Calculated properties

An O atom (bonded to 4 Zn; 2.62 Å from the defect) at interstitial H (charge -1; as H on metal; nearest metals Zn at 1.7 Å, Zn at 1.7 Å, In at 2.6 Å, Zn at 2.8 Å and Zn at 3.0 Å) in amorphous indium-zinc oxide (1:3 In:Zn) was studied in r2SCAN (remark: such values missed their lab check; a learned potential made the glass; usually not the lowest form at this charge; includes a lasting rearrangement of the glass), where its quadrupole coupling C_Q of ¹⁷O equals 3.02 MHz and its field-gradient asymmetry η equals 0.59.
Within HSE06 at r2SCAN's lattice, the complex formed by substitutional F on the O site and substitutional C on the Si site in alpha-quartz SiO2 [P3221, No. 154] (C1 geometry, q = 0) is found to have a mean distance from C to 3 O neighbours (for the defect's C) of 1.356 Å and a bond length F-Si (at the defect) of 1.572 Å.